Computed values

With DFT-r2SCAN, we obtain for a Cu2Ag(11-20) slab (P-3m1) (6.7 Å thick film) an E_surf of 1.23 J/m^2.

Calculations on bismuth replacing tin (site 2 of 2) in ordered Sn0.5Ge0.25Si0.25O2 (Cmm2) (1 out of 4) with DFT-PBE yield a substitution energy E_sub of 2.89 eV.

Calculations on a neutral Bi-on-Ga antisite (site 2 of 2) in InGa2Bi3 (P3m1) (24-atom cell, from the pure elements) with DFT-PBE yield a defect formation enthalpy ΔHf of 0.70 eV.

Calculations on La2ZnP2Te (P-6m2) with HSE06@PBE yield a calculated bandgap of 1.90 eV.

With DFT (LDA), we obtain for an Al2O3(11-20) slab (R3m) (4.5 Å thick film) an ionization energy of 6.55 eV.

Calculations on a SnPbSTe(11-20) slab (R3m) (4.4 Å thick film) with HSE06@PBE yield a calculated Eg (direct) of 1.926 eV.

With DFT-PBE, we obtain for a HgTe(110) slab (F-43m) (4.7 Å thick film) a calculated Eg (direct) of 1.284 eV. As measured, bulk HgTe (F-43m) has a band gap of 0.0 eV (300 K).

With DFT (LDA), we obtain for GeBi2Te4 (R3m) (remark: doubtful: the gap is so narrow that the bands may be inverted) a hole conductivity effective mass (directional harmonic mean) of 0.192 m₀.

With DFT-PBEsol, we obtain for a CoMnB2(100) slab (Pmn21) (4.5 Å thick film) a net magnetization of 0.57 μB per atom.

With MACE-MPA-0 (machine-learned potential), we obtain for a neutral S interstitial in Sn2S3Te (Ima2) (24-atom cell, from the pure elements) a defect formation enthalpy ΔHf of 0.84 eV.

Calculations on an AlKF4(100) slab (I-4m2) (7.3 Å thick film) with DFT-PBE yield a mean nearest-neighbour (NN) spacing of 1.876 Å and a distance between the top and bottom atomic planes of the slab of 6.691 Å.

Calculations on beta-Si3N4 (P63/m) with GLLB-SC yield a calculated bandgap of 6.97 eV. Measurements on Si3N4 (amorphous) find a band gap of 5.0 eV (298 K).

With DFT-PBE, we obtain for the neutral hydrogen interstitial in Al5GaN6 (Cm) (36 atoms per supercell, pure elements as reference) a defect formation enthalpy ΔHf of 3.23 eV.

With PBE+D3(BJ), we obtain for a 2D slab of ordered AlSe0.5S0.5 (R3m) (thickness of 2 layers) (remark: doubtful) a conduction band minimum below the vacuum level of 4.02 eV.

Calculations on a NiCo3(110) slab (P4/mmm) (3.4 Å thick film) with vdW-DF-cx yield a DOS within ~0.2 eV of EF of 1.327 states/eV per atom, a degree of spin polarisation around EF of -66.25 % and a highest spin magnetic moment among all atomic sites of 1.806 μ_B.

Calculations on a substitutional antimony atom in In (Fm-3m) (1 out of 27) with PET-OMat-S (machine-learned potential) yield a substitution energy E_sub of -0.11 eV.

Calculations on MoTiTa2C2 (P3m1) with DFT-PBEsol yield a DOS within ~0.4 eV of EF of 0.522 states/eV per atom.

With revPBE, we obtain for a 2H-GaSb(11-20) slab (4.4 Å thick film) an ionization energy of 5.01 eV. As measured, GaSb (F-43m) has an ionisation energy of 4.8 eV (photoemission threshold).

With DFT-PBE, we obtain for η-AuSn4 (Ccce) a DOS within ~0.2 eV of EF of 0.456 states/eV per atom.

Calculations on the (11-20) surface of BaPtSb (P-6m2) (11.3 Å film) with DFT-PBEsol yield an electron work function of 3.57 eV.

With HSE06@PBE, we obtain for a LaSi2NbO8(100) slab (I-4m2) (3.5 Å thick film) a calculated Eg (direct) of 3.411 eV.

Calculations on the (11-20) surface of Si2GeSn (R3m) (6.1 Å film, hydrogen-capped) with DFT-PBEsol yield a slab thickness between the outermost non-H nuclei of 4.210 Å and a smallest separation between two non-hydrogen atoms of 2.342 Å.

With rev-vdW-DF2, we obtain for a neutral Se vacancy (site 2 of 2) in Mo2S2TeSe (P3m1) (36-atom cell) an avg. 1NN radial relaxation around the defect (+ outward, − inward) of 0.001 Å and a maximum change in position of a host atom of 0.058 Å.

Calculations on boron replacing nitrogen in osbornite (TiN) (1 out of 16) with PET-OMat-S (machine-learned potential) yield a substitution energy E_sub of 2.57 eV.

Calculations on an ordered PtGe0.5Si0.5(010) slab (P21/m) (3.6 Å thick film) with DFT-PBE yield an electron work function of 4.83 eV.

Calculations on the (11-20) surface of AgAl (R-3m) (5.9 Å film) with DFT-PBE yield a mean nearest-neighbour (NN) spacing of 2.665 Å, a distance between the top and bottom atomic planes of the slab of 4.351 Å and a separation of the closest pair of atoms of 2.636 Å.

With DFT-PBE, we obtain for a GaAgCs2F6(110) slab (Fm-3m) (12.7 Å thick film) an ionization energy of 6.40 eV.

Calculations on ordered Mg0.5Zn0.5Ga2O4 (F-43m) with DFT-PBE yield an electron effective mass m* of 0.25 m₀.

With DFT (LDA), we obtain for zinc replacing gallium in spinel Ga2CdO4 (1 out of 8) (remark: doubtful: it includes the strain energy of another functional's geometry) a substitution energy E_sub of 2.77 eV.

With PET-OMAD-S (machine-learned potential), we obtain for ordered In0.5Ga0.5Te0.25Se0.75 (Fmm2) (remark: doubtful: the cell and its end members may not have kept one structure) an E_mix (ref. InGaSe2 and InGaTe2, both I4/mcm) of 9.412 meV per atom.

Calculations on a 2D slab of ZnSn3O4 (Pmm2) (layer number N = 1) with r²SCAN+D3(BJ) (remark: doubtful) yield a conduction band minimum below the vacuum level of 2.23 eV.

Calculations on a 2D slab of ordered Hf0.75Zr0.25Se2 with DFT-r2SCAN yield an ionization energy of 5.96 eV.